formula & space group & case & method & result \\
\hline
B2Be8Cl5F17 & Pm, #6 & - & HSE06 & calculated direct band gap 6.41 eV \\
GeSiTi & Cmcm, #63 & - & PBEsol & calculated bandgap energy 0.0 eV \\
CrGeZr & Pnma, #62 & - & r2SCAN & V/N 17 Å³/atom \\
WO(PO4)F & P-1 & - & HSE06+D3 & total magnetic moment per atom 0.0 μB/atom \\
MgN4ReSc & P4_122, #91 & - & r2SCAN & crystal density 6.32 g/cm³; cohesive energy (E_coh) 5.56 eV atom⁻¹ \\
As3Ba2Sr2 & I2_13, #199 & - & r2SCAN & compression modulus 36 GPa \\
Al2Rh3 & I4/mmm, #139 & - & r2SCAN & calculated bandgap energy 0.0 eV \\
MoO6RhY & Pna2_1, #33 & - & r2SCAN & modulus of rigidity 84 GPa; modulus of elasticity in tension 217 GPa \\
Cs4Fe5Ge4O24Si3 & P-1, #2 & element: Fe & r2SCAN, contact part & Fermi-contact part of the iron hyperfine field (HFF) 27.0 T \\
BaSrGeSi3 & Pnma & - & r2SCAN & total magnetic moment per atom 0.0 μB/atom \\
Al2Cu2Fe & I4/mmm, #139 & NSP calculation & r2SCAN & enthalpy of formation -0.2 eV atom⁻¹ \\
CsGd2O4Rb & P-6m2, #187 & - & r2SCAN & largest local moment 6.87 Bohr magnetons; magnetisation μ0M 0.00 T; energy change from FM to the most stable non-FM ordering -4 meV per magnetic atom \\